Simulation summary

| Compound | Symmetry | Case | Method | Harmonic mean of the directional hole effective masses [mₑ] |
|---|---|---|---|---|
| lead zirconium oxide | I4/m | in the unit cell of PbTiO₃ | MS2 | 1.196 |